Simulation summary

SrNiSeO6 in P312
functional: MACE-MPA-0 (machine-learned potential)
isotropic shear modulus μ (Hill approximation): 43.20 GPa
Hill Young's modulus EH: 113.7 GPa
elastic stiffness c11: 211.4 GPa
elastic stiffness c12: 90.89 GPa
elastic stiffness c13: 52.71 GPa
elastic stiffness c33: 142.2 GPa